First-principles data

When Ti8Ge15WO48 in P1 is calculated with HSE06, the theoretical energy gap including spin-orbit interaction is 1.64 eV, the ρ is 4.29 g cm⁻³ and the E_compound − E_competing phases is 48 meV atom⁻¹.

When zinc gold indium sulfide (Zn2AuInS4) in #166 is calculated with r²SCAN, the ρ is 5.49 g cm⁻³, the E_compound − E_competing phases is -1 meV atom⁻¹ and the atomization energy per atom is 3.33 eV per atom.

When the (110) surface of zinc beryllium selenide (ZnBe3Se4) in #121 is calculated with r²SCAN+rVV10, the specific surface energy is 0.66 J/m².

When NiIrSb2 in P-3m1 is calculated with optB86b-vdW, the formation energy per atom is -0.22 eV per atom.

We ran r²SCAN on the (100) surface of Hf-Co-Sn compound HfCoSn in #216 (remark: on (100), with the saddle 0.21 eV below the gas) and found that its dissociative adsorption barrier of gas-phase NH3 (r2SCAN) is 0.00 eV.

When strontium magnesium oxide (SrMgO2) in #62 is calculated with HSE06, the theoretical energy gap is 4.69 eV.

When the (10-12) surface of europium hafnium nitride (Eu2HfN3) in #164 is calculated with r²SCAN (remark: on (10−12)), the dissociative adsorption barrier of gas-phase NH3 (r2SCAN) is 0.00 eV.

We ran r²SCAN on palladium copper sulfide (Pd3CuS) in #9 and found that its formation energy per atom is -0.19 eV per atom.